Calculated properties

DFT (PBEsol) predicts that hcp Ir (P = 10 GPa) has a lowest optical phonon frequency at Γ (imaginary shown as negative) of 137.1 cm⁻¹.
PBE+U gives Ni$_3$Rb$_2$CsF$_9$ [R-3m] a volume of 16.0 Å³ per atom.
MS2 gives Al2AsSb [P3m1] (-3% biaxial strain in the (0001) plane, other dimensions held) a calculated E$_g$^dir of 1.072 eV.
DFT (PBEsol) gives ZnCdSeTe [R3m] (in the unit cell of MgZnSeTe) a mean nearest-neighbor separation of 2.514 Å and an avg. NN distance at the Cd site (4 neighbors) of 2.655 Å.
WC+SOC predicts that rock-salt LaSb [Fm-3m] has a ⟨v$_F$⟩ of 4.656 10⁵ m/s.
DFT (PBE) predicts that GaIn$_4$Sb$_5$ [R3m] has a unit cell dimension a of 4.636 Å, a c-axis length of 56.78 Å, a density ρ of 5.364 g/cm3 and a mean nearest-neighbor separation of 2.817 Å.
HSE06@PBE gives GeSi5N8 [R-3m] (+1.5% biaxial strain in the (0001) plane) a calculated band gap E$_g$ of 3.47 eV.
DFT (PBE) predicts that GaAlNP [Pmm2] has a total DOS at the Fermi energy of 0.026 states/eV per atom.
DFT (PBEsol) gives NbBiSr$_2$O$_6$ [I4/m] a volume of 14.6 Å³ per atom.
PET-OMat-S (machine-learned potential) predicts that InSb$_2$Ga$_3$N$_6$ [P31m] has a Hill shear modulus of 23.30 GPa, a Young's modulus (Voigt–Reuss–Hill average) of 64.93 GPa, a C11 of 217.2 GPa, a C12 of 66.45 GPa, a C13 of 46.72 GPa and a C33 of 171.7 GPa.
DFT (PBEsol) predicts that AlSc$_5$N$_6$ [P-6m2] has a density ρ of 3.661 g/cm3, a mean nearest-neighbor separation of 2.099 Å, a unit cell dimension a of 3.653 Å, a c-axis length of 13.18 Å and an avg. NN distance at the Sc site (4 neighbors) of 2.129 Å.
PET-OMat-S (machine-learned potential) gives Sn$_4$S$_7$Se [R3m] (under uniaxial strain of -1.2% in the [11-20] direction) a strain energy E$_s$ of 0.737 meV atom⁻¹ and a σ$_{uniaxial}$ (tensile > 0) of -0.821 GPa.